Calculated properties

r2SCAN predicts that the (0001) surface of LuAl23B48 (P6/mmm) has a work function of 3.78 eV.
DD-r²SCANH with spin-orbit coupling gives MgNSbTh (#129) an excess of the least direct gap over the band gap by DD-r2SCANH of 0.27 eV.
r²SCAN+rVV10 gives the (010) surface of MgTiTa2Mo2O12 (Cmmm) a surface energy of 1.10 J/m2.
r2SCAN gives LaS2Sc (#166) a bulk modulus of 93 GPa.